Simulation summary

Q: What does MS2 give for Al<sub>4</sub>SnSiTe<sub>2</sub> in I-4 (remark: doubtful: it includes the strain energy of another functional's geometry)?
A: The mixing energy relative to Al<sub>2</sub>SiTe and Al<sub>2</sub>SnTe in the I-42d structure is 8.714 meV/atom.